Q: What does HSE06 give for the magnesium-fluorine pair (Mg_Al–F_O) in θ-alumina in C2/m (charge +1, spin 1/2, on the O site with 3 Al at a mean 1.83 Å and the Al site with 6 O at a mean 1.93 Å, about C1 symmetry, nucleus: O with 2 Al at 1.83 to 1.98 Å and 1 Mg at 2.10 Å, with the most spin) (remark: HSE06, which gave the structure, may spread the hole too far)?
A: The principal ¹⁷O hyperfine value (smallest in size) is 70.0 MHz, the principal ¹⁷O hyperfine value (middle in size) is 70.7 MHz, the principal ¹⁷O hyperfine value (largest in size) is -293 MHz and the core-polarization part of the isotropic ¹⁷O hyperfine coupling is 102 MHz.

Q: What does HSE06 give for Ru on Zr's site in monoclinic ZrO2 in P21/c (charge 0, spin 1, about C1 symmetry, nucleus: O with 1 Ru at 1.98 Å and 2 Zr at 2.07 to 2.09 Å, 1.98 Å from the atom with the most spin)?
A: The principal ¹⁷O hyperfine value (smallest in size) is 0.61 MHz, the principal ¹⁷O hyperfine value (middle in size) is 4.30 MHz, the principal ¹⁷O hyperfine value (largest in size) is -6.66 MHz and the core-polarization part of the isotropic ¹⁷O hyperfine coupling is 0.14 MHz.

Q: What does HSE06 give for Pt on Ge's site in rutile GeO2 in P42/mnm (charge +1, spin 1/2, about D2h symmetry, nucleus: O with 3 Ge at 1.88 to 1.90 Å, 3.92 Å from the atom with the most spin, mean of 8 alike)?
A: The principal ¹⁷O hyperfine value (smallest in size) is 0.70 MHz, the principal ¹⁷O hyperfine value (middle in size) is 0.78 MHz, the principal ¹⁷O hyperfine value (largest in size) is -3.08 MHz and the core-polarization part of the isotropic ¹⁷O hyperfine coupling is 0.91 MHz.

Task: estimate the HSE06 result for the copper-indium pair (Cu_i–In_Hf) in baddeleyite-type hafnium oxide (charge +1, spin 1/2, about C1 symmetry, nucleus: O with 1 Cu at 1.90 Å, 2 Hf at 2.09 to 2.17 Å and 1 In at 2.25 Å, 1.9 Å from the atom with the most spin).
Answer: principal ¹⁷O hyperfine value (smallest in size) -17.6 MHz, principal ¹⁷O hyperfine value (middle in size) -17.6 MHz, principal ¹⁷O hyperfine value (largest in size) -67.1 MHz and core-polarization part of the isotropic ¹⁷O hyperfine coupling 13.0 MHz